{"compound": "zirconium titanium selenide (ZrTiSe4)", "space_group": "P2/m", "system": "isolated sheet, 2 layers", "method": "DFT (LDA)", "cleaving energy [J/m^2]": 0.3}
{"compound": "γ-InSe", "space_group": "R3m", "system": "sheet, 1 layer", "method": "vdW-DF-cx", "cleaving energy [J/m^2]": 0.3}
{"compound": "neodymium lanthanum telluride (NdLaTe6)", "space_group": "Amm2", "system": "isolated sheet, 2 layers", "method": "PBE+D3(BJ)", "remark": "doubtful", "cleaving energy [J/m^2]": 0.6}
{"compound": "HfSnSe4", "space_group": "P2/m", "system": "sheet, 1 layer", "method": "PBE+D3(BJ)", "cleaving energy [J/m^2]": 0.4}
{"compound": "tungsten molybdenum oxide (WMoO6)", "space_group": "Pmn2_1", "system": "isolated sheet, 2 layers", "method": "rev-vdW-DF2", "cleaving energy [J/m^2]": 0.3}
{"compound": "tungsten molybdenum selenide (WMoSe4)", "space_group": "Pmmn", "system": "isolated sheet, 1 layer", "method": "PBE+D3(BJ)", "cleaving energy [J/m^2]": 0.6}
{"compound": "tin zinc sulfide (SnZnS2)", "space_group": "R3m", "system": "isolated sheet, 2 layers", "method": "rev-vdW-DF2", "cleaving energy [J/m^2]": 0.3}
{"compound": "2H-stannic sulfide", "system": "isolated sheet, 3 layers", "method": "PBE+D3(BJ)", "cleaving energy [J/m^2]": 0.3}
{"compound": "Bi2Br3I3", "space_group": "Cm", "system": "isolated sheet, 2 layers", "method": "PBE+D3(BJ)", "cleaving energy [J/m^2]": 0.2}
{"compound": "GeCrTe3", "space_group": "R-3", "system": "isolated sheet, 2 layers", "method": "PBE+D3(BJ)", "cleaving energy [J/m^2]": 0.5}
{"compound": "Ga2TeSe", "space_group": "R3m", "system": "sheet, 3 layers", "method": "PBE+D3(BJ)", "cleaving energy [J/m^2]": 0.3}
{"compound": "vanadium(IV) sulfide (VS2)", "space_group": "P-3m1", "system": "isolated sheet, 4 layers", "method": "PBE+D3(BJ)", "cleaving energy [J/m^2]": 0.6}